First-principles data

Within DFT-r2SCAN, lacunar spinel AlS₈V₄ in F4̄3m is found to have a nearest neighbours (Al–S) of 2.26 Å and a nearest neighbours (V–S) of 2.30 Å.
Within r2SCAN with HSE06 band edges, As_Si in CdP₄Si₂Zn in I4̄ (site 2b, x/a = 0, y/b = 0, z/c = 0.5) is found to have a zero phonon line (hole capture at charge 0) of 1.59 eV, a relaxation energy (hole capture at charge 0) of 0.24 eV, a mean phonon energy (hole capture at charge 0) of 36 meV, a lower bound on the Huang Rhys factor (hole capture at charge 0) of 6.7, a classical barrier to nonradiative capture (hole capture at charge 0) of 1.90 eV and an emission peak if radiative (hole capture at charge 0) of 1.35 eV.
Within DFT-r2SCAN, the (110) surface of Hf4N in Pm-3m (ending in 2 Hf over Hf2N) is found to have a work function of 3.4 eV.
Li_Zn in F₆PdZn in R3̄ was studied in r2SCAN with HSE06 band edges (remark: further charges may be stable), where its zero phonon line (electron capture at charge 0) equals 2.75 eV, its relaxation energy (electron capture at charge 0) equals 0.62 eV, its mean phonon energy (electron capture at charge 0) equals 56 meV, its lower bound on the Huang Rhys factor (electron capture at charge 0) equals 11.0, its classical barrier to nonradiative capture (electron capture at charge 0) equals 1.83 eV and its emission peak if radiative (electron capture at charge 0) equals 2.13 eV.
Within r2SCAN with HSE06 band edges, V_Ge in CuGeSe₇Y₃ in P6₃ (remark: further charges may be stable) is found to have a transition level above valence band (+2/+1) of 0.73 eV, a transition level below conduction band (+2/+1) of 1.33 eV, a transition level above valence band (-2/-4) of 1.41 eV and a transition level below conduction band (-2/-4) of 0.66 eV.
The (100) face of Al₂OZr₃ in P4₁32 (terminated by Zr over Al) was studied in DFT-r2SCAN, where its outer atoms move out from slab middle (Zr) equals -0.10 Å.
The (21-34) surface of Ba3WO6 in R-3 (ending in Ba over Ba2O6) was studied in DFT-r2SCAN, where its filled surface states above valence top equals 0.21 eV and its tensile surface stress averaged over directions equals 0.1 N/m.
The (100) face of MgSn₃Te₄ in P4/mmm (terminated by a half-occupied layer of Sn₂Te₂ over MgSnTe₂) was studied in r2SCAN+rVV10, where its mean surface energy equals 0.49 J/m² and its mean tensile surface stress averaged over directions equals 0.3 N/m.
Within DFT-HSE06, S₆TiZr in Pm is found to have a calculated layer band gap of 1.50 eV.
Within DFT-r2SCAN, a random alloy of Cu2Zn0.5Mn0.5SiSe4 in Pmn21 is found to have a volume of 21 Å³/atom.
The (001) face of BiCu₃Se₄ in I4̄2m (terminated by a half-occupied layer of Cu over 2 Se) was studied in DFT-r2SCAN, where its work function equals 5.5 eV.
Interstitial S in ScInS2 in R-3m (in the growth that favours it most) was studied in r2SCAN with HSE06 band edges (remark: further charges may be stable), where its formation energy with Fermi level in mid gap equals 2.30 eV.